[DFT-PBE] YNiC2 (Amm2): D(E) averaged from about 0.4 eV below to about 0.4 eV above EF = 0.311 states/eV per atom
[DFT-PBEsol] Ti2Ni2SiGe (R3m), 1 + 1 superlattice: average electron effective mass = 0.86 m_e
[DFT (LDA)] SnSSe, 2D sheet, bilayer, parallel stacking, Se over S (remark: doubtful): electron affinity = 5.81 eV
[DFT-PBEsol] TaVN2 (Imm2, no. 44): heat of formation = -1.31 eV atom⁻¹
[DFT-PBE] PtSSe, 2D sheet, two monolayers in the same orientation, selenium above selenium (remark: doubtful): electron affinity = 5.36 eV
[DFT (LDA)] TaWCN (P3m1, no. 156), superlattice, 3/3 stacking: D(E) averaged from about 0.4 eV below to about 0.4 eV above EF = 0.407 states/eV per atom
[DFT-PBE] FeMnB2 (Pmn21): heat of formation = -0.45 eV atom⁻¹
[DFT (LDA)] Mg2RbAgF6 (P4/mmm, no. 123), superlattice, 1/1 stacking: average electron effective mass = 0.61 m_e
[DFT-r2SCAN] WGeSi (Cmmm, no. 65): D(E) averaged from about 0.4 eV below to about 0.4 eV above EF = 0.159 states/eV per atom
[DFT-PBE] bcc Nb: D(E) averaged from about 0.4 eV below to about 0.4 eV above EF = 1.405 states/eV per atom
[PET-OMat-S (machine-learned potential)] In2GaSb3 (P3m1, no. 156): heat of formation = -0.10 eV atom⁻¹
[MACE-MPA-0 (machine-learned potential)] CrMoN2 (P-3m1, no. 164): Hill shear modulus = 191.5 GPa, E_VRH = 497.1 GPa, c11 = 628.0 GPa, c12 = 268.3 GPa, c13 = 291.6 GPa, c33 = 755.2 GPa
[r2SCAN+D3(BJ)] InBiPBr, 2D sheet, bilayer, parallel stacking, Bi over Br (remark: doubtful): D(E) averaged from about 0.2 eV below to about 0.2 eV above EF = 0.200 states/eV per atom
[PET-MAD-S 1.6 (machine-learned potential)] ordered Ga0.75Al0.25Sb0.5As0.5 (Pmm2, no. 25), superlattice, 2/2 stacking: V/N = 25.8 Å³ per atom
[DFT-PBEsol] LiLaCdAs2 (Pmmm): computed E_gap = 0.00 eV
[SevenNet-0+D3(BJ) (machine-learned potential)] CaMgCd2Cl8 (P2_1/m, no. 11), superlattice, 2/2 stacking: B0 = 20 GPa
[DFT (LDA)] Pb2CGe (P6_3mc, no. 186): D(E) averaged from about 0.4 eV below to about 0.4 eV above EF = 0.341 states/eV per atom
[r2SCAN+D4] ordered In0.75Al0.25P (Amm2, no. 38): average electron effective mass = 0.11 m_e
[SevenNet-0 (machine-learned potential)] PtAgCu2 (P4/mmm) (remark: doubtful: it relaxed to a cell whose proportions differ from the given one's by over 8%): V/N = 14.3 Å³ per atom
[DFT-r2SCAN] Ti4GaSn (P-6m2, no. 187), superlattice, 1/1 stacking: computed E_gap = 0.00 eV
[DFT-HSE06] Pb4MnFeSe4Te2 (P3m1, no. 156), superlattice, 1/1 stacking: magnetization M = 0.74 Bohr magnetons per atom
[DFT-PBE] CdAlGaS4 (P2, no. 3), superlattice, 2/2 stacking: ρ = 3.420 g cm⁻³, average nearest-neighbour interatomic distance = 2.327 angstrom, unit cell dimension a = 5.637 angstrom, lattice constant b = 10.30 angstrom, c-axis length = 5.640 angstrom, angle between the a and c axes of the conventional cell = 90.00 °
[PET-OMat-S (machine-learned potential)] AgNiPdSn (P3m1, no. 156): Hill shear modulus = 14.74 GPa, E_VRH = 41.47 GPa, c11 = 88.27 GPa, c12 = 67.44 GPa, c13 = 56.02 GPa, c33 = 138.1 GPa
[rev-vdW-DF2] C, 2D sheet, bilayer, 0° twist, C at the hollow site: interlayer binding energy of the bilayer = 0.333 J/m^2